When a neutral niobium vacancy defect (12-fold site) in Nb4Ru5Ir in P-1, #2 (vs. pure elements, 30 atoms/cell) is calculated with DFT-PBEsol, the formation energy E_f is 3.2 eV.

When the (100) surface of SrMoO4 in Cmcm (7.6 Å film) is calculated with HSE12 (remark: doubtful: it includes the strain energy of another functional's geometry), the surface energy σ is 0.2 J/m2.

When IrPtTe6(10-10) in R-3, #148 (film thickness 9.4 Å) is calculated with DFT-r2SCAN, the electron work function is 4.8 eV.

We ran DFT-r2SCAN on Sb substituting for Mo (site 1 of 3) in WMo5N6 in R32 (1 in 20) and found that its substitutional energy is 3.9 eV.

When PdNi2B in Cmcm is calculated with DFT-PBEsol, the average DOS within approximately ±0.4 eV of the Fermi level is 0.731 states/eV per atom, the Hill shear modulus is 63.18 GPa, the Young's modulus E in the Hill approximation is 174.1 GPa, the max. Γ phonon freq. (computed cell) is 556.1 cm⁻¹, the Poisson's ratio (Hill) is 0.378 and the vL (polycrystal) is 5.785 km/s.

We ran DFT-HSE06 on Ti6PtTe2(10-10) in P-62m, #189 (film thickness 12.5 Å) and found that its computed band gap Eg is 0.0 eV.

We ran DFT-r2SCAN on germanium-site gallium (site 3 of 7) in ordered Sn0.4375Ge0.4375Si0.125 in P3m1, #156 (substituted fraction x = 1/21) and found that its substitutional energy is 0.1 eV.

When platinum-site nickel (14-fold site) in CaSc2Pt3 in P4/mmm, #123 (substituted fraction x = 1/12) is calculated with PET-OMat-S (machine-learned potential), the substitutional energy is 1.4 eV.